We ran r2SCAN on Pt in an interstitial position in 4H-silicon carbide (4H crystal, uncharged defect) and found that its on-site IFC of Pt (softest axis) is 13.4 eV/Å², its middle eigenvalue of the on-site force-constant matrix of Pt is 31.8 eV/Å² and its on-site force constant of Pt along the stiffest direction is 50.4 eV/Å².